Within HSE06 on r2SCAN+rVV10 geometries, polar orthorhombic ZrO2 (space group Pca2_1) with 3.12% of the cations replaced by Y and 1.56% of the anions replaced by F (zero external stress, single Zr31YO63F SQS cell, concerted ferroelectric switching via tetragonal geometry) (remark: not checked against measurements) is found to have a switching barrier of 40.4 meV per formula unit.
w-AlN:Sc with Sc at 41.7% of cation sites (film orientation (0001), 0% biaxial strain, single quasi-random Al28Sc20N48 supercell, lowest unconstrained path located for switching 48 formula units) was studied in HSE06 on r2SCAN+rVV10 geometries (remark: not checked against measurements), where its switching barrier equals 53.3 meV per formula unit.
Within r2SCAN+rVV10, polar orthorhombic (Pca21) HfO2 (biaxial strain -2% in the (011) film plane, domain-wall-free polarization switching through the t-phase) (remark: not checked against measurements) is found to have a switching barrier of 76.6 meV per formula unit, a spontaneous polarization (half the charge switched along c) of 58.1 μC/cm² and a spontaneous polarization (normal to the film) of 41.8 μC/cm².
Within r2SCAN+rVV10, polar Pca2₁ ZrO2 containing Gd on 6.25% of cation sites together with compensating O-site vacancies on 1.56% of O sites (film orientation (001), -1% biaxial strain, single quasi-random Zr30Gd2O63 supercell, lowest unconstrained path located for switching 32 formula units) (remark: not checked against measurements) is found to have a switching barrier of 18.9 meV per formula unit.